Simulation summary

At the rev-vdW-DF2 level, a (10$\bar{1}$1)-oriented Au$_{6}$AgSn$_{8}$ surface [R$\bar{3}$, No. 148] (film thickness 13.1 Å) (remark: doubtful: it includes the strain energy of another functional's geometry) shows a surface energy of 0.52 J/m².
At the DFT-r2SCAN level, a neutral S-site vacancy (site 2 of 3) in BeLa$_{3}$CrS$_{7}$ [P6$_{3}$, No. 173] (24-atom host supercell) (remark: not the ground state) shows a net spin moment of the cell of 8 μB and a largest spin moment on one atom of 3.396 μB.
At the r²SCAN+D3(BJ) level, Al-site Zn (site 1 of 3) in InGa$_{4}$Al$_{3}$Se$_{8}$ [P3m1, No. 156] (site fraction 1/12) (remark: doubtful: the moment doesn't fit the electron count, so bands are partly filled on this k-mesh) shows a net spin moment of the cell of 0.556 μB and a largest spin moment on one atom of 0.039 μB.
According to DFT-HSE06, Se-site S (next to 4 Cr) in MgCr$_{5}$Se$_{8}$ [I$\bar{4}$m2, No. 119] (site fraction 1/16) has a net spin moment of the cell of 32 μB and a largest spin moment on one atom of 3.612 μB.
At the DSH level, BeCd$_{4}$S$_{5}$ [I$\bar{4}$, No. 82] shows a calculated widest gap near the Fermi level of 2.976 eV and a calculated gap between filled and empty levels of 2.976 eV.
According to PET-OMat-S (machine-learned potential), Co$_{12}$Cu$_{3}$Pd [P$\bar{6}$m2, No. 187] has an elastic constant C44 of 58.44 GPa, a highest zone-centre vibration of the computed cell of 296.9 cm⁻¹, an energy of mixing from Co3Cu and Co3Pd in the P-6m2 structure of -11.47 meV/atom, a Poisson's ratio (Hill average) of 0.312, a longitudinal speed of sound in a polycrystal of 5.456 km/s and a transverse speed of sound in a polycrystal of 2.853 km/s.
According to DFT-PBEsol, Ti$_{5}$In [P$\bar{6}$2m, No. 189] has a volume of 17.3 Å³ per atom.
According to HISS, a thin film exposing the (100) face of In$_{8}$Se (thickness of about 11 Å, with substitution of the outermost In by Fe) has a net magnetic moment of 0.69 μB per atom.
According to r²SCAN+SOC, TaZn$_{3}$ [P6$_{3}$/mmc, No. 194] has a volume of 14.7 Å³ per atom.
According to r²SCAN+rVV10, a neutral Ni-on-Al antisite in Ni$_{4}$Cu$_{3}$Al [Pmm2, No. 25] (supercell size: 32 atoms, reference: pure elements) has a formation energy of 0.85 eV.
At the DFT-HSE06 level, Ag-site Au in SrAg$_{2}$Al$_{5}$ [Immm, No. 71] (site fraction 1/8) shows a substitution energy of -1.11 eV.
According to DFT-r2SCAN, a thin film exposing the (100) face of Ru$_{2}$Co$_{3}$ (≈11-Å-thick layer, film plane {211} in the underlying cubic frame) has a density of states within about 0.2 eV of the Fermi level of 1.052 states/eV per atom, a spin polarisation near the Fermi level of -5.70 % and a largest spin moment on one atom of 1.965 μB.
According to HISS, CaPtPdGa$_{2}$ [P4/nmm, No. 129] has a density of states within about 0.4 eV of the Fermi level of 0.365 states/eV per atom.
According to DFT-r2SCAN, a (110)-oriented V$_{5}$Mo$_{3}$ surface [P4/mmm, No. 123] (film thickness 6.4 Å) has a work function of 4.80 eV.
At the DFT-HSE06 level, a (311)-oriented antifluorite Mg$_{2}$Si surface (film thickness 5.7 Å) (remark: doubtful: it includes the strain energy of another functional's geometry) shows a surface energy of 1.28 J/m².
According to DD-RSH-CAM, a neutral Al-site vacancy (site 1 of 5) in AlN [R3m, No. 160] (70-atom host supercell) has a calculated gap between filled and empty levels of 2.202 eV, a net spin moment of the cell of 3 μB and a largest spin moment on one atom of 0.578 μB.